1. Pd$_5$In in #155: GGA-PBEsol lowest optical phonon at the zone centre (negative if imaginary) 81.70 cm⁻¹, resistivity from phonons at 300 K (in the basal plane) 6.698 μΩ cm, resistivity from phonons at 300 K (along c) 13.35 μΩ cm, electron-phonon coupling constant λ 0.142, electrons' mean free path at 300 K 15.17 nm
2. CsLuS$_2$ in #194: GGA-PBEsol lowest optical phonon at the zone centre (negative if imaginary) 36.21 cm⁻¹
3. Be$_2$CdZn$_2$S$_5$ in #160: r²SCAN lowest optical phonon at the zone centre (negative if imaginary) 42.75 cm⁻¹
4. NiCuSb$_2$ in #164, (11$\bar{2}$0) plane strained biaxially by +2%: HSE lowest optical phonon at the zone centre (negative if imaginary) 101.1 cm⁻¹